Formula; Space group; System; Theory; Remark; Result
h-boron nitride; P63/mmc; complex formed by C at the B position and a N-on-B antisite defect (CB–NB), at the measured lattice, charge 0, spin 1/2, about C1 symmetry, nucleus: B with 3 N at 1.46 to 1.48 Å, 2.5 Å from the atom with the most spin; DD-PBE0 on HSE06 geometries; -; "isotropic ¹¹B hyperfine coupling constant 13.5 MHz; axial part b of the boron-11 hyperfine tensor (where A∥ = a + 2b) 3.05 MHz; CQ(¹¹B) 3.32 MHz; N↑ − N↓ in the atom's Voronoi cell 0.046 electrons"
gas-phase ligand exchange Sc(Me-amd)3 + BH3 → ScH(Me-amd)2 + BH2N(C(CH3)(NCH3))(CH3); -; Me-amd: N,N'-dimethylacetamidinate; ωB97X-D3(BJ); -; "ΔSTS (298 K, 1 bar, singlet, step 1 of 2, vs. separated reactants) -134.6 J/(mol K); zero-point vibrational energy (ZPVE) of the transition state relative to the separated reactants for singlet step 1 of 2 6.3 kJ mol⁻¹"
amorphous SiO2 with a surface OH density of 4.1 nm⁻²; -; "band of the C-C stretch of CH3 bonded to C (mixed with the N-C stretch of CH3 bonded to N; the higher in wavenumber of 2 such; 2 modes per cell) at the reacting site before the step O-H* + (O)2Hf(NEtMe)2* → (O)3Hf(NEtMe)* + HNEtMe (earlier: Hf(NEtMe)4 binds at O-H and loses NEtMe as HNEtMe, then the grafted group loses NEtMe as HNEtMe to another O-H), 1.5 nm² supercell"; DFT-PBEsol; one small patch, and a learned potential made the glass; mean bond distance of the stretching bonds 1.517 angstrom
interstitial Si near the interface of HfO2/SiO2 on Si(001); -; 2.2 Å into the amorphous SiO2 from interface 2, the first interface of SiO2 with HfO2, bonded to 4 O at charge +2, bonded to 2 O at charge 0; HISS; "one site in one model; includes a wider rearrangement of the stack; the defect moves or rebonds away from this site; not converged with the cell's size; its depth differs with its charge; the same calculation in HSE06 missed its lab check"; effective correlation energy U (negative for negative-U behavior), charge state +1 -0.77 eV
bixbyite yttrium(III) oxide; -; complex formed by Ca at the Y position and Hf at the Y position (CaY–HfY), charge -1, spin 1/2, on the Y site with 6 O at a mean 2.28 Å and the Y site with 6 O at a mean 2.28 Å, about C1 symmetry, nucleus: Y with 6 O at 2.24 to 2.38 Å, 3.8 Å from the atom with the most spin; r2SCAN on HSE06 geometries; "hardly checked against measurements for such a metal; the orbital term is left out, and may be large; the isotropic part lacks core polarization"; "⁸⁹Y isotropic hyperfine coupling constant -26.1 MHz; Y-89 axial HFCC b (A∥ = a_iso + 2b) -3.28 MHz"
the reaction Zr(cyclo[C(CH3)CHCCHCH])(CH3O)(MeCp)(CH3)* → Zr(CH3O)(MeCp)(CH3)* + cyclo[C(CH3)CHCCHCH]* on Al-terminated D023-ZrAl3(110); -; -; RPBE//rev-vdW-DF2; this method puts whole depositions too far uphill; ΔE of reaction with adsorbates at infinite separation 0.05 eV
formation of [Ge(C2O4)2(OH)2]²⁻ and 2 H2O from [Ge(C2O4)(OH)4]²⁻ and C2H2O4 in aqueous solution; -; ligand, in any protonation state: oxalate; PBE0-D3(BJ)/SMD//B3LYP-D4 with 12 explicit outer waters; not checked against measurements, and ωB97M-V/SMD's mean absolute error on binding constants is 2.5 log units; log_10 K (25 °C) 12.2
GaAs (gallium monoarsenide); -; Ag at the Ga position (AgGa), total magnetic moment 2 μB for q = 0 and 1 μB for q = -1; HISS; -; "generalised configuration coordinate offset ΔQ between the 0 and -1 charge states 2.19 amu^½ Å; maximum displacement of any atom between the q = 0 and q = -1 geometries 0.07 angstrom"
3C-carborundum; -; Ge at the C position (GeC), charge state +2, 2 unpaired electrons; HSE06 (partly with r2SCAN force constants) + T-matrix; "not checked against measurements; the defect's scattering is probably a little low; a charged defect's resonance can depend on the cell's size; leaves out scattering by the defect's spin or reorientation; rough, as its electronic state depends on the k-points"; frequency of the lowest phonon-scattering resonance, sharp or broad, determined from scattering phase shifts 4.5 THz
amorphous In-Ga oxide (In:Ga = 1:1); -; "In atom (neighbours O at 2.07, 2.07, 2.13, 2.17 and 2.18 Å; nearest metal Ga at 3.14 Å; 2.66 Å from the defect) at interstitial H (charge +1; as a hydroxyl; nearest metals In at 2.7 Å, In at 2.7 Å, In at 2.8 Å, Ga at 3.0 Å and Ga at 3.4 Å)"; LAK on r2SCAN geometries; "such values missed their lab check, which had only other elements; a learned potential made the glass; the sign means little, as η is near 1"; "¹¹⁵In nuclear quadrupole coupling constant (C_Q) 67 MHz; quadrupole asymmetry parameter η 0.90"
tungsten substituted for aluminum at the coincidence interface of NiAl(110) and oxygen-terminated alpha-quartz SiO2(0001); -; one solute atom per 1.74 nm², with SiO2 strained 2.9% and 0.8% to fit a 15:8 surface-cell match at 30° rotation; RPBE; "not checked against measurements; an idealized interface, with no sites tried inside the SiO2; the partner has distorted"; ΔE_seg for the lowest-energy segregation site, bulk NiAl substitutional reference (negative = attractive) -0.68 eV
aqueous-phase Si–O bond scission in the SiO2 cluster model Si(OSiH3)3-OH by HO2⁻ without O–O cleavage in the anion; -; 1 M etchant, 3 more waters treated explicitly, associative channel, distinct from the lowest-lying path found; r2SCAN-D4/SMD//B3LYP-D4; this method missed its lab check; free energy of activation ΔG_act (25 °C, max. rise from reactants or any prior minimum) 72.8 kJ mol⁻¹
Mo2C (molybdenum hemicarbide); Pbcn; B hopping between interstitial positions, at the highest-energy transition state for diffusion along [001], B coordinated by 6 Mo; DFT-r2SCAN; -; "shortest boron-molybdenum distance 1.93 angstrom; separation of the boron atom from the closest ideal B-neighboring molybdenum lattice site 1.43 angstrom; B jump distance 3.02 angstrom"
amorphous In-Ga-Zn-O (In:Ga:Zn = 3:1:2); -; "O atom (bonded to 2 In and 2 Zn; 3.19 Å from the defect) at an O vacancy with one H 3.3 Å away (charge -1; as H on metal; the missing O was bonded to 3 In and 1 Zn; the metals nearest to the vacant site are In at 1.7 Å, In at 2.1 Å, In at 2.5 Å, In at 2.7 Å and Zn at 3.7 Å)"; DFT-r2SCAN; "not checked against measurements; a learned potential made the glass; it may ionize in a larger cell; metals trap two of the electrons, and in HSE06 such forms are almost never as stable as charge +1; without the cell's charged background, about 0.2 eV higher per unit of positive charge; with the core hole its sign may differ"; "initial-state O 1s binding energy relative to the average for oxygen in the defect-free film -0.06 eV; O 1s binding energy shift without final-state effects, relative to the same atom in the absence of the defect 0.12 eV"
zinc-blende GeSi; F-43m; Rh on Si's site, ordered model, neutral, 1 unpaired electron, 1e20 defects/cm³; PBEsol (partly with r2SCAN force constants) + T-matrix and Boltzmann transport; "the same calculation in r2SCAN missed its lab check; leaves out scattering by the defect's spin or reorientation; rough, as its electronic state depends on the k-points; the real, disordered material conducts heat much less well"; "200 K lattice thermal conductivity 36.0 W m⁻¹ K⁻¹; 400 K lattice thermal conductivity 23.0 W m⁻¹ K⁻¹; 600 K lattice thermal conductivity 17.7 W m⁻¹ K⁻¹"
hydroxylated anatase TiO2(001), with 4.7 terminal OH per nm²; -; "surface O atom (bonded to H and 2 Ti, and to Ti of the adsorbate; 1.2 Å below the adsorbate-free surface's top heavy atom) beside the adsorbed product of the step O-Ti(OEt)3* + H2O → O-Ti(OH)(OEt)2* + EtOH (earlier: Ti(OEt)4 monomer binds at O-H and loses OEt as EtOH), coverage 0.78 per nm²"; PBEsol ΔSCF on r2SCAN+rVV10 geometries; "its lab check passed, but had no case like this; the real surface's full reconstruction is left out; the product may have lower forms"; "binding energy Eb of the oxygen 1s level with respect to the vacuum level of the surface without adsorbates (calibrated to one measured line) 536.90 eV; O 1s core-level shift with respect to the substrate line 1.21 eV"
bare Ta(110); -; "reaction SiH2Cl* → SiH2* + Cl* (further dissociation; following SiH2Cl2 → SiH2Cl* + Cl*; the grafted Si is bonded to three Ta of the surface), 1.23 nm² cell"; r2SCAN+rVV10; not checked against measurements; reverse barrier height Eb,rev 1.75 eV
surface reaction CoH(PF2)_ads → Co(PF2)_ads + H_ads on CoAl(110), Al/Co termination; -; -; harmonic transition-state theory on RPBE//rev-vdW-DF2; a ligand is bound by another atom than usual; common logarithm of the rate constant of the back reaction in s⁻¹ per site, at 300 °C and unit coverages 11.3
amorphous In-Ga-Zn-O (In:Ga:Zn = 10:1:1); -; "In atom (bonded to 6 O; 2.64 Å from the defect) at interstitial H (charge +1; as a hydroxyl; nearest metals In at 2.4 Å, In at 2.6 Å, In at 2.7 Å, In at 2.8 Å and In at 3.1 Å)"; LAK on r2SCAN geometries; "such values missed their lab check, which had only other elements; a learned potential made the glass"; ¹¹⁵In nuclear quadrupole coupling constant (C_Q) 181 MHz
α-aluminium oxide; -; N interstitial defect (N_{i}), charge state +3, free-carrier scattering neglected, directionally averaged; HSE06 (partly with r2SCAN force constants) + T-matrix and Boltzmann transport; "the same calculation in r2SCAN missed its lab check on dopants that give free carriers; the defect's scattering is probably a little low"; "lattice thermal conductivity at 300 K for a defect concentration of 1 × 10¹⁷ cm⁻³ 37.3 W m⁻¹ K⁻¹; lattice thermal conductivity (LTC) with 1 × 10^18 defects/cm^3 at T = 300 K 37.1 W m⁻¹ K⁻¹; phonon contribution to the thermal conductivity at 300 K with 1 × 10¹⁹ defects per cm³ 35.5 W m⁻¹ K⁻¹; phononic thermal conductivity at 300 K with 1 × 10²⁰ defects per cubic centimeter 26.8 W m⁻¹ K⁻¹; κL at 300 K with 1 × 10²¹ defects/cm³ 13.5 W m⁻¹ K⁻¹"
Cd (elemental cadmium); P63/mmc; cleavage along the (10-10) plane, cut across the 1.71 Å interlayer gap, surface reconstruction in a cell measuring 2.96 by 11.61 Å; RPBE on rescaled r2SCAN geometries; "not checked against measurements; may depend on the slab's thickness"; ideal work of separation to form two relaxed surfaces in the most favorable configuration found with r2SCAN 0.602 J m-2
interfacial Ag in the Rh(111)/Si3N4(0001) coincidence interface (beta polymorph of Si3N4); -; solute substitution for Rh at a distance of 3.3 Å from the interface plane, one solute per 1.56 nm², 25:3 surface-cell coincidence, 30° rotation, strain on Si3N4 2% and 2%; DFT-r2SCAN; "not checked against measurements; an idealized interface, with no sites tried inside the Si3N4"; segregation energy relative to a substitutional site in bulk Rh (negative = favorable segregation) -0.22 eV
(2×1)-reconstructed Ge(100) surface with each dimer atom capped by a single H; -; "etch step (*Ge)Ge(OH)3 + H2O(g) + NH3(g) → *GeH + Ge(OH)4(g) + NH3(g) (H2O breaking the last Ge-Ge back bond, with NH3 as the proton's relay; once the site has reacted with 2 H2O), 1.28 nm² supercell"; transition-state theory on r2SCAN+rVV10; "this method missed its lab check on barriers; the products lie above the transition state"; "log10 of the rate constant in s⁻¹ for reaction from the adsorbed state at 25 °C -0.4; log10 of the rate constant in s⁻¹ for reaction from the adsorbed state at 250 °C 5.7; log10 of the rate constant in s⁻¹ for reaction from the adsorbed state at 600 °C 9.1"
Si (elemental silicon); Fd-3m; Ni dopant replacing Si at the Frank partial bounding an intrinsic stacking fault, Burgers vector 1/3⟨111⟩, line along ⟨110⟩, fault plane (111), core structure: 5/7 ring, with every atom fourfold, one defect per 15.4 Å of line; HSE06 on r2SCAN geometries; the same calculation in r2SCAN missed its lab check; "defect–dislocation binding energy at EF = EV + 0.17 eV, positive for attraction 2.16 eV; defect–dislocation binding energy at EF = EV + 0.92 eV, positive for attraction 1.98 eV"
clean NiSi(010) slab (Miller indices referred to the Pnma cell with b shortest); -; "surface Si atom (bonded to 4 Ni and Si, and to F of the adsorbate; 0.1 Å above the adsorbate-free surface's top heavy atom; one of 2 alike) beside reacted TaF5 (split into F4Ta (on Si) and F (on Si)), θ = 0.89 nm⁻²"; RPBE ΔSCF on r2SCAN+rVV10 geometries; "its lab check passed, but had no case like this; the thin slab distorts; the surface is metastable, as it has a lower form; other products may be lower"; "Si 2p3/2 binding energy (referenced to the Fermi level, calibrated to one measured line) 100.13 eV; Si 2p3/2 core-level shift with respect to the substrate line 0.45 eV"
ScAl; Pm-3m; Ir on Al's site; RPBE on r2SCAN geometries; not checked against measurements; solution energy of Ir relative to bulk Ir and bulk Al -1.16 eV
amorphous LaAlO3; -; reaction Al-O + H2O → Al-OH + H-O of one molecule with one Al-O bond, at one 1.73 Å bond picked as typical, with the attacked Al bonded to 4 O, and the leaving O to 2 Al and 2 La at angles of 84°, 118° and 131° to the bond; r2SCAN+rVV10; "barely checked against measurements; a learned potential made the glass; other bonds change too; probably about 0.2 eV too low, to judge by coupled cluster on molecules; the search is unsure in glasses with a metal; the attacked bond doesn't fully break"; ETS (vs. free gas + empty glass) 1.03 eV
alpha-quartz GeO2; P3121; Hf on Ge's site next to Si on Ge's site, charge +1, spin 1/2, about C1 symmetry, nucleus: Si with 4 O at 1.59 to 1.69 Å, part of the defect, 1.69 Å from the atom with the most spin; PBEsol on HSE06 geometries; HSE06, which gave the structure, may spread the hole too far; N↑ − N↓ in the atom's Voronoi cell -0.009 electrons
otherwise clean InN(10-10); -; "reaction SiH4(g) + NH2* → NH(SiH3)* + H2(g) (exchange with a surface group; the molecule's Si atom gives one of its own H atoms to the leaving group, and takes the surface's) at a surface In atom, a neighbouring N bears H, 1.61 nm² cell"; HSE06-D3(BJ)//r2SCAN+rVV10; "not checked against measurements; the surface rearranged as it relaxed"; reaction energy from separated reactants to separated products -0.57 eV
H elimination from adsorbed Si3H8 to adsorbed SiH3SiH2SiH2 on Si-terminated RhSi(011) (MnP-type, lattice axes b < a < c) carrying 10.1 F/nm²; -; 1.58 nm² surface supercell; rev-vdW-DF2; "this method missed its lab check on clean surfaces' barriers; the layer has a lower arrangement that the search missed; the surface itself rearranges; counts from the reactant's rearranged layer; may include a further rebuilding of the surface; a lower path, on which other bonds change too, may exist; the barrier may be too low, as DFT didn't follow the whole path; the clean surface was searched harder than the layer; DFT didn't follow the whole path; it binds differently on the clean surface"; coverage-induced shift of the transition-state energy from its clean-surface value, both relative to the gas phase 0.31 eV
AlN (aluminium nitride); -; complex formed by C at the N position and Hf at the Al position (CN–HfAl), charge -1, spin 1/2, about Cs symmetry, nucleus: Al with 4 N at 1.85 to 1.90 Å, 3.2 Å from the atom with the most spin, mean of 2 alike; PBEsol on HSE06 geometries; the isotropic part lacks core polarization; "isotropic component of the aluminum-27 hyperfine interaction 29.0 MHz; ²⁷Al anisotropic hyperfine constant b (A∥ = a + 2b) 0.90 MHz"
added Ni atom in a-HfAl2O5; -; εF = Eg/2, referenced to the VBM; PBEsol on r2SCAN geometries; "not checked against measurements; a learned potential made the glass"; equilibrium charge state 1 e